Calculated properties

(11-20) SrPtPoO6 surface in #149, 10.8 Å thin film by HSE → surface formation energy 1.42 J/m2
(1 0 0) FeIrPt6 surface in #139, 3.9 Å thin film by HSE (remark: doubtful: it includes the strain energy of another functional's geometry) → surface formation energy 2.33 J/m2
(1 0 1) Pu2Pd2In surface in #127, 3.5 Å thin film by PET-OMat-S (machine-learned potential) (remark: not the ground state) → surface formation energy 0.98 J/m2
(1 0 0) Hf2Au3 surface in #129, 3.5 Å thin film by HSE (remark: doubtful: it includes the strain energy of another functional's geometry) → surface formation energy 1.73 J/m2
(1 0 0) SrNi2ZnF8 surface in #65, 10.2 Å thin film by HSEsol (remark: doubtful: it includes the strain energy of another functional's geometry) → surface formation energy 0.62 J/m2
(0 1 0) Hf4O surface in #43, 13.9 Å thin film by r2SCAN+rVV10 (remark: doubtful: it includes the strain energy of another functional's geometry) → surface formation energy 2.90 J/m2
(0 1 0) ordered In0.4Al0.6P0.8Sb0.2 surface in #8, 8.2 Å thin film by r2SCAN+SOC (remark: doubtful: it includes the strain energy of another functional's geometry) → surface formation energy 0.74 J/m2
Fe2HfSi2 in Pbcm, (010) surface, 3.5 Å film by r²SCAN (remark: doubtful: it includes the strain energy of another functional's geometry) → surface formation energy 2.42 J/m2
(1 0 0) MgZr3N4 surface in #139, 6.8 Å thin film by HISS (remark: doubtful: it includes the strain energy of another functional's geometry) → surface formation energy 1.53 J/m2
(0 1 0) Ti4Fe2As3 surface in #38, 22.1 Å thin film by r2SCAN+rVV10 (remark: doubtful: it includes the strain energy of another functional's geometry) → surface formation energy 1.97 J/m2
(1 0 1) ordered TiIn0.8Al0.2 surface in #123, 11.6 Å thin film by DFT-LDA (remark: doubtful: it includes the strain energy of another functional's geometry) → surface formation energy 1.79 J/m2
(0 0 1) Ru5Ir6Co surface in #71, 5.7 Å thin film by PET-OMat-S (machine-learned potential) → surface formation energy 3.12 J/m2